Simulation summary

MGGAC run on Ni2MgTe3 (space group P6322), +1.6% biaxial (0001) strain at constant perpendicular cell length finished: density of states within about 0.4 eV of the Fermi energy = 0.599 states/eV per atom